Computed values

With CHGNet 0.3.0 (machine-learned potential), we obtain for monoclinic Sb₂RuFeO₆ (space group Cm) (-4.5% strain applied along the [100] axis) (remark: doubtful: it relaxed to a cell whose proportions differ from the given one's by over 8%) a strain energy of 5.097 meV atom⁻¹ and an applied uniaxial stress (σ > 0 for tension) of -2.627 GPa.

With MACE-MPA-0 (machine-learned potential), we obtain for orthorhombic La₄CoBiSb (lanthanum cobalt bismuth antimonide) (space group Amm2) (-1.5% strain applied along the [100] axis) a strain energy of 1.418 meV atom⁻¹ and an applied uniaxial stress (σ > 0 for tension) of -1.046 GPa.

Calculations on trigonal HgAsSb (space group P3m1) ((0001) biaxial strain, ε = -1%) with mBEEF (remark: doubtful) yield a strain energy of 1.416 meV atom⁻¹.

Calculations on hexagonal cadmium telluride (sheared by +4.5% between the [0001] and [112̄0] axes) with MACE-MPA-0 (machine-learned potential) yield a strain energy of 2.322 meV atom⁻¹ and a shear stress τ of 0.452 GPa.

With PET-OMAD-S+D3(BJ) (machine-learned potential), we obtain for CS14 (space group R-3m) (-1.5% biaxial strain in the (0001) plane) a strain energy of 0.928 meV atom⁻¹ and a mean in-plane normal stress in the tension-positive convention of -0.461 GPa.

Calculations on Pb3SSe2 (space group P-3m1) (-1.5% biaxial strain in the (0001) plane) with DFT-r2SCAN yield a strain energy of 3.274 meV atom⁻¹ and a mean in-plane normal stress in the tension-positive convention of -1.208 GPa.

Calculations on monoclinic Pb₂CdSnSe₂S₂ (space group Pm) (+1.6% biaxial strain parallel to (100), zero out-of-plane strain) with SOGGA11 yield a strain energy of 4.325 meV atom⁻¹ and a mean in-plane normal stress in the tension-positive convention of 2.038 GPa.

Calculations on tetragonal Ca₃Ga₂O₆ (calcium gallium oxide) (space group I4/mmm) (+2% [100] uniaxial strain, lateral dimensions fixed) with PET-OMat-S (machine-learned potential) yield a strain energy of 2.625 meV atom⁻¹ and an applied uniaxial stress (σ > 0 for tension) of 3.254 GPa.

With SevenNet-0 (machine-learned potential), we obtain for Na2AlH5 (space group P4/mmm) (+2.4% biaxial strain in the (110) plane) a strain energy of 1.852 meV atom⁻¹ and a mean in-plane normal stress in the tension-positive convention of 1.045 GPa.

With SevenNet-l3i5 (machine-learned potential), we obtain for tetragonal LuCu₂O₄ (lutetium copper oxide) (space group I4₁/a) (-1% strain applied along the [001] axis) a strain energy of 0.977 meV atom⁻¹ and an applied uniaxial stress (σ > 0 for tension) of -2.927 GPa.

Calculations on tetragonal CaC₄O₄ (calcium squarate) (space group I4₁/amd) (+1.6% strain applied along the [100] axis) with DFT-r2SCAN yield a strain energy of 0.977 meV atom⁻¹ and an applied uniaxial stress (σ > 0 for tension) of 1.667 GPa.

Calculations on tetragonal MoRh intermetallic (space group P4/mmm) (-2.4% biaxial strain parallel to (001), zero out-of-plane strain) with PET-OMat-S (machine-learned potential) yield a strain energy of 33.59 meV atom⁻¹ and a mean in-plane normal stress in the tension-positive convention of -16.21 GPa.

Calculations on La2Pd2Ag (space group Cmmm) (-3% biaxial strain in the (001) plane) with CHGNet 0.3.0 (machine-learned potential) yield a strain energy of 9.633 meV atom⁻¹ and a mean in-plane normal stress in the tension-positive convention of -2.123 GPa.

With rVV10, we obtain for triclinic C₁₇H₁₅NO₄ (space group P1) ((001) biaxial strain, ε = +2%) a strain energy of 0.208 meV atom⁻¹ and a mean in-plane normal stress in the tension-positive convention of 0.236 GPa.

With PET-MAD-S 1.6 (machine-learned potential), we obtain for tetragonal AgCuHgGeS₄ (space group I4̄) (-2% strain applied along the [100] axis) a strain energy of 0.760 meV atom⁻¹ and an applied uniaxial stress (σ > 0 for tension) of -0.595 GPa.

Calculations on GeSi5 (space group C222) (+3% biaxial strain in the (001) plane) with MACE-MPA-0 (machine-learned potential) yield a strain energy of 14.20 meV atom⁻¹ and a mean in-plane normal stress in the tension-positive convention of 3.618 GPa.